crystal & symmetry & case & functional & remark & surface energy [J/m²] \\
\hline
CaCuBi & F$\bar{4}$3m & (110)-oriented surface, film thickness 4.7 Å & PET-MAD-S 1.6 (machine-learned potential) & - & 0.79 \\
LaIr$_2$PdAl$_4$ & R$\bar{3}$m & (10$\bar{1}$0)-oriented surface, film thickness 4.9 Å & HISS & doubtful: it includes the strain energy of another functional's geometry & 1.54 \\
Pt$_8$Sn & I4/mmm & (001)-oriented surface, film thickness 4.0 Å & PET-MAD-S 1.6 (machine-learned potential) & - & 1.85 \\
Au$_4$Ag$_5$In & C2/m & (100)-oriented surface, film thickness 21.7 Å & r²SCAN+D3(BJ)-ATM & - & 1.29 \\
Ti$_2$Ru$_4$PtAl$_3$ & R3m & (11$\bar{2}$0)-oriented surface, film thickness 4.3 Å & HSE12 & doubtful: it includes the strain energy of another functional's geometry & 2.73 \\
Pb$_2$Sn$_2$SeTe$_3$ & R$\bar{3}$m & (10$\bar{1}$0)-oriented surface, film thickness 5.1 Å & PET-OMat-S (machine-learned potential) & - & 0.17 \\
AgCu$_3$Au$_4$Sn$_4$ & C2/m & (010)-oriented surface, film thickness 19.6 Å & r2SCAN & - & 0.82 \\
AgPSe & Pnma & (100) surface, 6.1 Å film & PET-MAD-S 1.6 (machine-learned potential) & - & 0.15 \\
SnHgS$_2$ & P$\bar{1}$ & (001)-oriented surface, film thickness 9.2 Å & LDA & doubtful: it includes the strain energy of another functional's geometry & 0.70 \\
CsKNa2Te2 & P-3m1 & (10-10) surface, 4.6 Å film & r2SCAN & - & 0.47 \\
BaPd2Al5 & Immm & (010) surface, 14.6 Å film & r²SCAN+SOC & doubtful: it includes the strain energy of another functional's geometry & 1.15 \\
RhAg2Zn5 & I4/mmm & (100) surface, 9.8 Å film & PBEsol & - & 1.32 \\
Ca$_2$ZnGa$_6$ & C2/m & (110)-oriented surface, film thickness 5.0 Å & WC & doubtful: it includes the strain energy of another functional's geometry & 0.89 \\
Zr$_3$Ir$_2$AuAl$_3$ & P$\bar{6}$2m & (10$\bar{1}$0)-oriented surface, film thickness 12.6 Å & PET-MAD-S 1.6 (machine-learned potential) & - & 2.23 \\
TlF & Pmmn & (010)-oriented surface, film thickness 8.9 Å & WC & doubtful: it includes the strain energy of another functional's geometry & 0.19 \\
MgSc$_4$AgZn$_2$ & R$\bar{3}$m & (11$\bar{2}$0)-oriented surface, film thickness 4.8 Å & HSE06 & doubtful: it includes the strain energy of another functional's geometry & 1.29 \\
Y3Ag2In & P4/mmm & (101) surface, 13.7 Å film & PET-OMAD-S (machine-learned potential) & - & 1.18 \\
Mg$_4$NiAu$_2$ & R$\bar{3}$m & (10$\bar{1}$0)-oriented surface, film thickness 5.2 Å & HSE06 & doubtful: it includes the strain energy of another functional's geometry & 1.10 \\
MnPd$_3$Ga$_2$ & P4/mmm & (110)-oriented surface, film thickness 8.9 Å & r2SCAN & - & 1.02 \\
HgGeS & P3m1 & (11-20) surface, 7.1 Å film & PET-OMat-S (machine-learned potential) & - & 0.17 \\
Zr$_4$BTe$_4$ & C2/m & (010)-oriented surface, film thickness 7.5 Å & HSE06 & doubtful: it includes the strain energy of another functional's geometry & 1.12 \\
Pt$_3$Ni & Pmmm & (110)-oriented surface, film thickness 4.4 Å & LDA & doubtful: it includes the strain energy of another functional's geometry & 2.39 \\
Sc$_4$Ru$_2$PdGa & R$\bar{3}$m & (11$\bar{2}$0)-oriented surface, film thickness 4.5 Å & WC & doubtful: it includes the strain energy of another functional's geometry & 1.60 \\
Y$_2$ZrRh$_3$ & P$\bar{3}$m1 & (10$\bar{1}$0)-oriented surface, film thickness 8.2 Å & r2SCAN & - & 1.40 \\
W$_2$Al & P$\bar{3}$m1 & (11$\bar{2}$0)-oriented surface, film thickness 11.1 Å & SevenNet-l3i5 (machine-learned potential) & - & 2.57 \\
Pd8AgGa2 & C2/m & (110) surface, 11.4 Å film & HSE06 & doubtful: it includes the strain energy of another functional's geometry & 1.41 \\
TcP$_3$ & Pnma & (010)-oriented surface, film thickness 4.6 Å & HISS & doubtful: it includes the strain energy of another functional's geometry & 1.66 \\
InAl$_2$N$_3$ & Cc & (010)-oriented surface, film thickness 4.9 Å & SG4 & doubtful: it includes the strain energy of another functional's geometry & 2.04 \\
La$_2$Rh$_2$Au & P4/mbm & (100)-oriented surface, film thickness 7.4 Å & HSEsol+SOC & doubtful: it includes the strain energy of another functional's geometry & 1.28 \\
m-HfO$_2$ & - & (110)-oriented surface, film thickness 10.8 Å & HSE12 & doubtful: it includes the strain energy of another functional's geometry & 1.52 \\
LaRhSn2 & Cmcm & (001) surface, 6.9 Å film & HSE06 & doubtful: it includes the strain energy of another functional's geometry & 1.05 \\
HfNbIn & I4mm & (110)-oriented surface, film thickness 17.5 Å & r²SCAN+D3(BJ) & - & 2.10 \\